compound  space group  functional  remark  formation energy from the elements [eV atom⁻¹]
Pd7SnP2  Fmmm  HSE06  doubtful: it includes the strain energy of another functional's geometry  -0.67
Co2Ni3Al5 intermetallic  C2/m  r2SCAN  -  -0.60
SrCaAu2Ga2 intermetallic  P-3m1  r²SCAN+SOC  doubtful: it includes the strain energy of another functional's geometry  -0.75
Ta2NbSbO10  Pm  LAK  doubtful: it includes the strain energy of another functional's geometry  -2.58
Ru2Cu7PtAl4  Amm2  HSE06  doubtful: it includes the strain energy of another functional's geometry  -0.01
Zr4Nb4Bi3Sb (zirconium niobium bismuth antimonide)  Amm2  PET-OMat-S (machine-learned potential)  -  -0.25
TiVAl2 intermetallic  I4/mmm  r2SCAN  -  -0.37
CoAu3Cu2Sn6 intermetallic  C2/m  PBEsol  -  -0.15